Calculated properties

formula, system, theory, remark, electron affinity χ [eV]
Br1 Lu1 O1, free-standing 2D crystal, HISS+SOC, -, 2.79
H1 Se2 V1, "free-standing 2D crystal, parallel bilayer, Se-on-V stacking", DFT (LDA), -, 4.63
Ge1 P1, "free-standing 2D crystal, bilayer, parallel stacking, P above subsurface P", HLE17, -, 5.43
Se1 Te2, "free-standing 2D crystal, bilayer, 180° twist, Te on top of Se", DFT (LDA), doubtful, 5.45
H1 I1 Se1 Zr1, "free-standing 2D crystal, bilayer, 180° twist, Se on top of I", DFT (LDA), doubtful, 2.78
Mg1 O6 Si2 Sn1, "free-standing 2D crystal, parallel bilayer, Sn-on-Mg stacking", r²SCAN+D3(BJ), doubtful, 0.58
B1 Se1, "free-standing 2D crystal, two monolayers stacked with a 180° twist, selenium above selenium", r²SCAN+D3(BJ), -, 2.95
Ca2 In2 S5, "free-standing 2D crystal, two monolayers stacked with a 180° twist, sulfur above sulfur", r²SCAN+rVV10, -, 4.68